{"formula": "ordered GaTe0.5Se0.5", "sg": "P-6m2", "case": "ordered P-6m2 structure with 5% unlike-atom pairs", "xc": "vdW-DF-C09", "reciprocal of the direction-averaged inverse hole effective mass [m_0]": 0.126}
{"formula": "Ti5SiN8", "sg": "F-43m", "xc": "r²SCAN", "reciprocal of the direction-averaged inverse hole effective mass [m_0]": 0.684}
{"formula": "GaAl6PAs6", "sg": "Imm2", "case": "applied [010]–[100] shear of +3%", "xc": "PBE", "reciprocal of the direction-averaged inverse hole effective mass [m_0]": 0.237, "strain energy [meV/atom]": 1.863, "stress in shear [GPa]": 0.857}
{"formula": "NaPO3", "sg": "R-3c", "xc": "LDA", "reciprocal of the direction-averaged inverse hole effective mass [m_0]": 1.603}
{"formula": "SnMgO2 (tin magnesium oxide)", "sg": "P4mm", "xc": "PBE+D3(BJ)", "remark": "doubtful", "reciprocal of the direction-averaged inverse hole effective mass [m_0]": 1.690}
{"formula": "LaYLu2O6 (lanthanum yttrium lutetium oxide)", "sg": "Pm", "xc": "PBEsol", "reciprocal of the direction-averaged inverse hole effective mass [m_0]": 1.003}
{"formula": "SrPbTi2O6", "sg": "I4mm", "xc": "optB88-vdW", "remark": "doubtful", "reciprocal of the direction-averaged inverse hole effective mass [m_0]": 1.523}
{"formula": "PbTiO2S", "sg": "Pmm2", "xc": "PBEsol", "reciprocal of the direction-averaged inverse hole effective mass [m_0]": 0.239}